Computed values

Calculations on intermetallic Mg2Pd4Ag3 (No. 12) with r²SCAN yield a CIE 1976 lightness of 81, an a* of 0.00, a b* of 6 and a metric chroma C*_ab of 6.